Compound, Theory, Remark, Thermochemical threshold energy at 0 K [eV]
electron-impact fragmentation of TaCl₅(C₂H₄) gas into the cation TaCl₄(C₂H₄)⁺ and the atomic anion Cl⁻, PBE0-D3(BJ)//ωB97X-D3(BJ), not checked against measurements, 7.03